Calculated properties

Crystal	Symmetry	System	Functional	Remark	Result
Y2Rh3Ge	R-3m	-	PBEsol+DMFT	-	largest lasting magnetic moment of any d shell in the paramagnetic regime 0.027 μB; largest instantaneous d-shell magnetic moment 1.195 μB; mass enhancement m*/m 1.058
Ba2Ac2O4IBr	Amm2	-	PBEsol	-	ΔHf -2.9 eV/atom
YCuAs	P63/mmc	-	TM	-	calculated bandgap energy 0.0 eV
Ba2CuPdGe6	Amm2	-	MACE-MPA-0 (machine-learned potential)	-	ΔHf -0.5 eV/atom
Ca2MgPAs	Cmc21	-	TPSS	-	me* 0.36 m_0
alpha-CdSO4	Pmn21	at 8 GPa	PET-OMAD-S (machine-learned potential)	without LO-TO splitting	highest-frequency Γ mode without LO–TO splitting 1148 cm^-1
GaN	-	(10-10) in-plane biaxial strain of +1%	WC	-	energy difference ΔE with respect to the unstrained lattice 2.795 meV per atom; average of the two in-plane principal stresses (tension taken as positive) 3.832 GPa
La3AlO	Pm-3m	-	PBEsol	-	direction-averaged Drude plasma frequency 4.070 eV; direction-averaged ρλ 16.77 10⁻¹⁶ Ω m²